Simulation summary

Formula  Symmetry  Method  Bulk elastic modulus [GPa]
CaAuGa  Pnma  r²SCAN+rVV10  76
MnPt12In3  Im-3m  r²SCAN  220